DFT results

## amorphous Ga-Zn oxide (Ga:Zn = 1:5), O atom (bonded to 2 Ga and 1 Zn; 3.31 Å from the defect) at an O vacancy with one H 2.5 Å away (charge -1; as H on metal; the missing O was bonded to 1 Ga and 3 Zn; the metals nearest to the vacant site are Ga at 1.6 Å, Zn at 1.6 Å, Zn at 1.7 Å, Zn at 2.5 Å and Ga at 3.2 Å)
r²SCAN results
remark: not checked against measurements; a learned potential made the glass; metals trap two of the electrons, and in HSE06 such forms are almost never as stable as charge +1; without the cell's charged background, about 0.2 eV higher per unit of positive charge; with the core hole its sign may differ
initial-state O 1s binding-energy shift (relative to its element's mean in the defect-free film): -0.39 eV
initial-state O 1s binding-energy shift (relative to the same atom without the defect): -0.40 eV

## non-crystalline In–Ga–Zn oxide with [In]:[Ga]:[Zn] = 1:4:1, O atom (bonded to 3 Ga; 2.80 Å from the defect) at interstitial H (charge -1; as a hydroxyl; nearest metals Ga at 2.3 Å, Ga at 2.4 Å, Ga at 2.6 Å, Ga at 2.7 Å and Ga at 2.8 Å)
r²SCAN results
remark: not checked against measurements; a learned potential made the glass; metals trap two of the electrons, and in HSE06 such forms are almost never as stable as charge +1; includes a lasting rearrangement of the glass; without the cell's charged background, about 0.2 eV higher per unit of positive charge; with the core hole its sign may differ
initial-state O 1s binding-energy shift (relative to its element's mean in the defect-free film): -0.53 eV
initial-state O 1s binding-energy shift (relative to the same atom without the defect): -0.02 eV

## Ga-Zn-O in the amorphous phase (Ga:Zn at. ratio 1:1), O atom (bonded to 2 Ga and 1 Zn; 3.48 Å from the defect) at interstitial H (charge -1; as a hydroxyl; nearest metals Zn at 2.4 Å, Ga at 2.5 Å, Ga at 2.6 Å, Zn at 2.6 Å and Ga at 2.9 Å)
r²SCAN results
remark: not checked against measurements; a learned potential made the glass; metals trap two of the electrons; without the cell's charged background, about 0.2 eV higher per unit of positive charge; with the core hole its sign may differ
initial-state O 1s binding-energy shift (relative to its element's mean in the defect-free film): 0.13 eV
initial-state O 1s binding-energy shift (relative to the same atom without the defect): -0.07 eV

## In-Zn-O in the amorphous phase (In:Zn at. ratio 1:2), O atom (bonded to 2 In and 3 Zn; 3.89 Å from the defect) at interstitial H (charge -1; as a hydroxyl; nearest metals Zn at 2.7 Å, In at 2.7 Å, Zn at 2.8 Å, Zn at 3.1 Å and Zn at 3.1 Å)
r²SCAN results
remark: not checked against measurements; a learned potential made the glass; it may ionize in a larger cell; metals trap two of the electrons, and in HSE06 such forms are almost never as stable as charge +1; includes a lasting rearrangement of the glass; without the cell's charged background, about 0.2 eV higher per unit of positive charge; with the core hole its sign may differ
initial-state O 1s binding-energy shift (relative to its element's mean in the defect-free film): 0.33 eV
initial-state O 1s binding-energy shift (relative to the same atom without the defect): 0.01 eV